First-principles data

1. LiCr₃O₈ in No. 12: r²SCAN+U ΔE_f -1.92 eV per atom